Calculated properties

With HISS, we obtain for the (010) surface of MgCN2 (Pnma) (6.5 Å film) an E$_{vac}$ − E$_{CBM}$ of 1.4 eV.
With r²SCAN, we obtain for a Ca dopant on a K site in KLaO$_{2}$ (P6$_{3}$/mmc, hexagonal) (site fraction 1/8) a computed widest gap in the density of states around E$_{F}$ of 4.043 eV and a computed ε(lowest unoccupied) − ε(highest occupied) of 0.000 eV.
Calculations on Ge substituting for As in Al3P2As (P3m1) (1 in 4) with r²SCAN (remark: doubtful: the moment doesn't fit the electron count, so bands are partly filled on this k-mesh) yield a net spin magnetization integrated over the cell of 0.555 μB and a maximum local spin moment of 0.139 μB.
With r²SCAN, we obtain for Nb$_{2}$VW$_{9}$ (Immm, orthorhombic) a K$_{0}$ of 284 GPa.
Calculations on a vanadium dopant on a Nb site in NbNiRu$_{2}$ (P4/mmm, tetragonal) (site fraction 1/8) with r²SCAN+SOC yield an average DOS within approximately ±0.4 eV of the Fermi level of 0.776 states/eV per atom.
With r²SCAN+rVV10, we obtain for the (010) surface of MgMnBi2S4Cl2 (C2/m) (7.7 Å film) (remark: not the ground state; doubtful: it includes the strain energy of another functional's geometry) a surface energy γ of 0.6 J/m^2.
Calculations on neutral Ti on the Mg site in Li$_{2}$MgO$_{4}$Ti (I$\bar{4}$m2, tetragonal) (supercell size: 40 atoms) with B3LYP yield a computed widest gap in the density of states around E$_{F}$ of 3.552 eV and a computed ε(lowest unoccupied) − ε(highest occupied) of 0.000 eV.
With r²SCAN+D3(BJ), we obtain for a sheet of Sc2S3 (P-3m1) (2 layers) an E$_{vac}$ − E$_{CBM}$ of 5.1 eV.
With r²SCAN+rVV10, we obtain for substitutional Au in hexagonal close-packed Ni (site fraction 1/36) (remark: doubtful) a net spin magnetization integrated over the cell of 23.42 μB.
Calculations on the CHfNTa(11$\bar{2}$0) surface (R$\bar{3}$m, rhombohedral) (d$_{slab}$ = 6.3 Å) with GGA-PBEsol yield a work function φ of 3.8 eV.
With HSE, we obtain for the F$_{6}$LiRbRu(11$\bar{2}$0) surface (P312, trigonal) (d$_{slab}$ = 5.3 Å) (remark: doubtful: the run may have ended in a false, metastable or unconverged electronic or spin state) an E$_{vac}$ − E$_{CBM}$ of 5.0 eV.
With vdW-DF3-opt2, we obtain for Sr2Pt4Zn3Al (P-4m2) an average DOS within approximately ±0.4 eV of the Fermi level of 0.340 states/eV per atom.
With r²SCAN, we obtain for S substituting for O in tetragonal scheelite BiVO4 (I41/a) (3.12% S) a computed widest gap in the density of states around E$_{F}$ of 1.955 eV and a computed ε(lowest unoccupied) − ε(highest occupied) of 1.955 eV.
With r²SCAN+rVV10, we obtain for Ge$_{2}$Ru$_{2}$Sc (I4/mmm, tetragonal) a formation energy from the elements of -0.6 eV per atom.
With r²SCAN+D3(BJ)-ATM, we obtain for the (10-10) surface of Ca3PdIn3Sn2 (P-62m) (6.5 Å film) a work function φ of 3.7 eV.
With r²SCAN, we obtain for the (010) surface of Au4ZnGe (Fddd) (8.9 Å film) an average DOS within approximately ±0.2 eV of the Fermi level of 0.366 states/eV per atom.